Computed values

Formula	Space group	Functional	Result
hexagonal AgInMg	No. 187	DFT-r2SCAN	worst-axis ρ0λ 14.2 ×10⁻¹⁶ Ω m²
ScPtAu2	I4/mmm	DFT-r2SCAN	optical reflectivity R at 450 nm 49 %; optical reflectivity R at 550 nm 54 %; optical reflectivity R at 633 nm 52 %; optical reflectivity R at 650 nm 51 %
VRh2Al3	P4/mmm	DFT-r2SCAN	mean imaginary dielectric constant ε₂ due to interband transitions at wavelengths of 800 to 2500 nm 25
trigonal Cl6KLiTe	No. 149	r2SCAN+rVV10	NN Li–Cl separation 2.55 Å; NN Te–Cl separation 2.56 Å; NN K–Cl separation 3.08 Å
tetragonal Br8CsIn2Rb	No. 82	r2SCAN+rVV10	mean atomic volume 38.3 Å3/atom
orthorhombic Bi2Pd8S	No. 71	DFT-r2SCAN	electron occupation of the 3p subshell per sulfur atom 4.3; centre of gravity of the occupied S 3p states with respect to the Fermi energy -6.12 eV
tetragonal CRuSc2Zn	No. 123	DFT-r2SCAN	optical reflectivity R at 450 nm 48 %; optical reflectivity R at 550 nm 51 %; optical reflectivity R at 633 nm 53 %; optical reflectivity R at 650 nm 53 %
trigonal FeNpO6Zn	No. 163	r2SCAN+U	NN Np–O separation 2.02 Å; NN Fe–O separation 2.04 Å; NN Zn–O separation 2.09 Å
Ca2Zn4In3Al	P-4m2	DFT-r2SCAN	worst-axis ρ0λ 15.6 ×10⁻¹⁶ Ω m²
tetragonal AlInScY	No. 99	DFT-r2SCAN	electron occupation of the 4d subshell per yttrium atom 2.2; centre of gravity of the occupied Y 4d states with respect to the Fermi energy -2.07 eV; electron occupation of the 3d subshell per scandium atom 1.9; centre of gravity of the occupied Sc 3d states with respect to the Fermi energy -1.79 eV; electron occupation of the 5s subshell per indium atom 1.2; centre of gravity of the occupied In 5s states with respect to the Fermi energy -6.10 eV
Mg6Bi2PN	Fm-3m	DFT-r2SCAN	NN Mg–N separation 2.13 Å; NN Mg–P separation 2.50 Å; NN Mg–Bi separation 3.28 Å
tetragonal La4Se3Zn	No. 139	r2SCAN+rVV10	C11 160 GPa; C12 22.3 GPa; C13 20.4 GPa; C33 157 GPa; C44 21.5 GPa; C66 22.0 GPa
triclinic P5Re2	No. 2	DFT-r2SCAN	electron occupation of the 5d subshell per rhenium atom 6.1; centroid of the occupied Re 5d PDOS (E_VBM = 0) -3.25 eV; electron occupation of the 3p subshell per phosphorus atom 3.4; centroid of the occupied P 3p PDOS (E_VBM = 0) -4.73 eV
tetragonal Ba2Bi3CaPd4	No. 115	r2SCAN+rVV10	mean imaginary dielectric constant ε₂ due to interband transitions at wavelengths of 800 to 2500 nm 24
rhombohedral AlCuGaLa	No. 160	DFT-r2SCAN	mean atomic volume 21.1 Å3/atom
Hf6N	P-31c	DFT-r2SCAN	electron occupation of the 5d subshell per hafnium atom 2.9; centre of gravity of the occupied Hf 5d states with respect to the Fermi energy -1.67 eV; electron occupation of the 2p subshell per nitrogen atom 4.1; centre of gravity of the occupied N 2p states with respect to the Fermi energy -5.07 eV
monoclinic N2NpTeZr	No. 11	r2SCAN shifted to the HSE06 gap	n(589 nm) at 34° from the a axis 3.44; index of refraction at 42° to the b-axis for a wavelength of 589 nm 3.60; refractive index n for 589 nm light polarised at 23° to the c axis 3.76
hexagonal AlOTi2	No. 194	DFT-r2SCAN	abs(CQ) for Al 13.0 MHz; position of the highest-frequency peak in the aluminum NQR spectrum 3.90 MHz; Vzz(O) -0.42 ×10²¹ V/m²; asymmetry parameter of the electric field gradient at O 0.00; abs(CQ) for O 0.257 MHz; position of the highest-frequency peak in the oxygen NQR spectrum 0.077 MHz
triclinic HMgNa3O8P2	No. 2	DFT-r2SCAN	G 46.2 GPa; E 116 GPa; transverse contraction ratio 0.26; density 2.92 g/cc; bulk modulus (K) 78.5 GPa; universal anisotropy index A^U 0.24
tetragonal MnZn2	No. 139	DFT-r2SCAN	ωp 7.44 eV; √⟨v_F²⟩ 9.30 ×10⁵ m/s; product of electrical resistivity ρ and carrier mean free path λ 9.12 ×10⁻¹⁶ Ω m²; ħω_p,min 7.44 eV; maximum plasma frequency 7.45 eV; resistivity × MFP along the best axis 9.11 ×10⁻¹⁶ Ω m²
triclinic As2InKO7	No. 2	DFT-r2SCAN	pressure derivative of the band gap 24.9 meV/GPa; theoretical ∂Eg/∂(ln V) -0.95 eV; theoretical change in the smallest direct energy gap per unit volumetric strain -1.03 eV; bulk modulus (K) 38.0 GPa
tetragonal Ni4Rh5	No. 139	DFT-r2SCAN	electron occupation of the 3d subshell per nickel atom 8.7; centre of gravity of the occupied Ni 3d states with respect to the Fermi energy -2.17 eV; electron occupation of the 4d subshell per rhodium atom 8.2; centre of gravity of the occupied Rh 4d states with respect to the Fermi energy -3.05 eV
rhombohedral Mn2O6SnTi	No. 146	r2SCAN+U	ΔE_hull 39 meV per atom; density 5.50 g/cc; ΔEf with SOC -2.369 eV per atom
tetragonal AmO8V2Y	No. 119	DFT-r2SCAN	maximum spin moment within an atomic sphere 5.39 μB
cubic BiInRh	No. 216	DFT-r2SCAN	theoretical band gap 0.00 eV
monoclinic Ag2CaF8Sn	No. 10	r2SCAN + SOC	bandgap (r2SCAN, SOC included) 1.71 eV
orthorhombic AgNpS4Y	No. 74	r2SCAN+rVV10	mean Bader basin volume V_Bader of Ag 23.5 Å3; mean Bader basin volume V_Bader of Y 14.3 Å3; mean Bader basin volume V_Bader of Np 19.2 Å3; mean Bader basin volume V_Bader of S 29.7 Å3
W3MoSe4S4	P-6m2	r2SCAN+rVV10	electron occupation of the 3p subshell per sulfur atom 4.3; centroid of the occupied S 3p PDOS (E_VBM = 0) -4.34 eV
monoclinic Ce2K5NaO24S6	No. 12	r2SCAN+U	E(VB) − E(VB−1) in the spin channel of the valence-band maximum 0.00 eV; absolute VBM↑–VBM↓ separation 2.09 eV
rhombohedral CoRh4	No. 166	DFT-r2SCAN	mean atomic volume 13.3 Å3/atom
orthorhombic LaNi4Si	No. 65	DFT-r2SCAN	optical reflectivity R at 450 nm 51 %; optical reflectivity R at 550 nm 58 %; optical reflectivity R at 633 nm 60 %; optical reflectivity R at 650 nm 62 %
monoclinic Sn2Sr3Zn4	No. 12	DFT-r2SCAN	optical reflectivity R at 450 nm 41 %; optical reflectivity R at 550 nm 52 %; optical reflectivity R at 633 nm 60 %; optical reflectivity R at 650 nm 61 %